Computed values

HISS run on MgI2 [R-3m], sheet, 1 layer finished: CBM depth below vacuum = 2.36 eV
SevenNet-l3i5 (machine-learned potential) run on 1T-SiTe2, silicon-site silver (AgSi), 1/9 substitution (remark: doubtful: it includes the strain energy of another functional's geometry) finished: substitutional energy = 0.09 eV
DFT-HSE06 run on (001) In surface [P4132], 6.0-Å-thick slab finished: computed band-gap energy = 0.00 eV [experiment: bulk In (I4/mmm): band gap = 0 eV (a metal, no gap)]
DFT-HSE06 run on (10-10) Ag2 Ga1 Pd1 Y4 surface [R-3m], 4.3-Å-thick slab finished: computed band-gap energy = 0.00 eV
r²SCANh run on S2 Te1 Zn3 [Cc], sulfur-site phosphorus (PS) (site 1 of 2), 1/12 substitution finished: computed largest gap near E_F = 2.257 eV, computed E_LUMO − E_HOMO = 0.000 eV
HSE12s run on (100) Ag7 Cu2 surface [C2/m], 4.3-Å-thick slab (remark: doubtful) finished: D(E) averaged from about 0.2 eV below to about 0.2 eV above E_F = 0.299 states/eV per atom
rVV10 run on In2 S3 [Cm], ultrathin sheet, 2 layers thick (remark: doubtful) finished: CBM depth below vacuum = 5.39 eV
PET-OMat-S (machine-learned potential) run on Co4 Cu3 Ni1 P4 [I-42m] finished: shear modulus (VRH average) = 35.25 GPa, aggregate Young's modulus Y (VRH) = 99.30 GPa, highest zone-center phonon frequency of the computed cell = 447.4 cm^-1, excess enthalpy over a mechanical mixture of P4/nmm CoNiP and P4/nmm CoCuP = 0.499 meV per atom, Poisson's ratio (Hill) = 0.409, aggregate compressional wave velocity V_P = 5.550 km/s
r²SCAN+rVV10 run on ordered PtS0.2SeTe0.8 [P3m1], selenium-site phosphorus (PSe) (site 2 of 5), 1/15 substitution finished: D(E) averaged from about 0.4 eV below to about 0.4 eV above E_F = 0.273 states/eV per atom
DFT-r2SCAN run on Ir2 Mg3 Y3 Zn1 [P31m], yttrium-site zirconium (ZrY), 1/9 substitution finished: substitutional energy = 0.42 eV
DFT-r2SCAN run on C1 Se5 Y6 [C2/m], neutral interstitial selenium (Se_{i}), 36-site supercell, all Δμ = 0 relative to the elemental phases finished: formation enthalpy = 1.12 eV
DFT-PBEsol run on epsilon-Fe, germanium substitutional (GeFe), 1/36 substitution (remark: doubtful: it relaxed to a cell whose proportions differ from the given one's by over 8%) finished: substitutional energy = -0.15 eV
DFT-r2SCAN run on Au1 Ba2 Ge3 Pd4 [P-4m2], gold-site mercury (HgAu), 1/4 substitution finished: substitutional energy = -0.01 eV
DFT-r2SCAN run on monoclinic In2Ge2O7, germanium-site cobalt (CoGe), 1/8 substitution finished: total spin magnetic moment of the cell = 5 Bohr magnetons, highest spin moment of any atom = 3.094 Bohr magnetons
DFT (LDA) run on Au2 Pt3, (0001)-cut slab, approx. thickness: 12 Å, orientation: {111} (parent cubic basis), substitution: Cu for outermost Pt finished: D(E) averaged from about 0.2 eV below to about 0.2 eV above E_F = 0.364 states/eV per atom
DFT-r2SCAN run on (110) Mo1 V2 surface [I4/mmm], 6.4-Å-thick slab finished: specific surface energy = 2.81 J m-2
r²SCAN+D3(BJ) run on alpha-MgCl2, ultrathin sheet, 1 ML finished: cleaving energy = 0.20 J m-2
HISS run on As1 S2 Sb2 [C2/m], antimony-site chromium (CrSb) (3-fold site), 1/12 substitution finished: computed largest gap near E_F = 0.860 eV, computed E_LUMO − E_HOMO = 0.860 eV, total spin magnetic moment of the cell = 3 Bohr magnetons, highest spin moment of any atom = 3.204 Bohr magnetons
DFT (LDA) run on (110) Al2 Cu1 Ni1 surface [Fm-3m], 8.2-Å-thick slab finished: D(E) averaged from about 0.2 eV below to about 0.2 eV above E_F = 0.434 states/eV per atom
rVV10 run on ordered MoS0.25Se1.25Te0.5 [P1], neutral selenium monovacancy (VSe) (site 3 of 5), 24-site supercell, all Δμ = 0 relative to the elemental phases (remark: doubtful: it relaxed to a cell whose proportions differ from the given one's by over 8%) finished: formation enthalpy = 2.99 eV
DFT-HSE06 run on PdSe6Cl2 [P21/c] finished: computed largest gap near E_F = 1.931 eV, computed E_LUMO − E_HOMO = 1.931 eV
DFT-r2SCAN run on Ge4 Ni2 Pd1 [R-3m] finished: cell parameter a = 3.809 Å, c-axis length = 25.39 Å
DFT-r2SCAN run on Cl1 La5 Sn3 [P63/mcm], neutral tin monovacancy (VSn), periodic cell with 36 atoms (remark: doubtful: the average over energy may be far from the value at the Fermi level itself, and can even change the other way) finished: D(E) averaged from about 0.4 eV below to about 0.4 eV above E_F = 0.822 states/eV per atom
DFT-HSE06 run on (101) Al4 Mg5 Zn4 surface [I4/m], 3.8-Å-thick slab (remark: doubtful) finished: D(E) averaged from about 0.2 eV below to about 0.2 eV above E_F = 0.413 states/eV per atom